Computed values

r2SCAN predicts that cubic Be4TcNb (space group No. 216) has a density ρ of 5.96 g/cm3, a decomposition energy ΔEd (compound minus competing phases) of -99 meV per atom, an energy of cohesion of 5.09 eV/atom and a D(EF) of 0.08 per eV per atom.
r2SCAN predicts that orthorhombic V3SrO6 (space group No. 71) has a formation energy from the elements of -2.7 eV/atom.